1. alpha-Al2O3 [R-3c], Mo on Al's site, net spin 2 μB at charge -1 and 1 μB at charge -2: HISS (remark: such values missed their lab check) relaxation energy in charge state -1, from the equilibrium geometry of charge state -2 1.24 eV, Huang-Rhys parameter for charge state -1, from the relaxed geometry of charge state -2 18, effective phonon energy ħΩ in charge state -1, along the -1/-2 configuration coordinate 59 meV, relaxation energy in charge state -2, from the equilibrium geometry of charge state -1 1.17 eV, Huang-Rhys parameter for charge state -2, from the relaxed geometry of charge state -1 17, effective phonon energy ħΩ in charge state -2, along the -1/-2 configuration coordinate 57 meV